In2Ga5Sb7 [P1, #1], neutral Li_i center, vs. pure elements, 28 atoms/cell by DFT (PBEsol) (remark: doubtful) → ΔEf -0.30 eV
Co5Pd3 [Amm2, #38] by MEAM (force field) → GH 132.5 GPa, Hill Young's modulus EH 343.0 GPa, highest zone-center phonon frequency of the computed cell 325.0 cm^-1, enthalpy of mixing ΔH_mix with respect to pure P63/mmc cobalt and P63/mmc palladium -129.3 meV per atom, Voigt-Reuss-Hill Poisson ratio ν_VRH 0.294, polycrystalline longitudinal sound velocity 6.702 km/s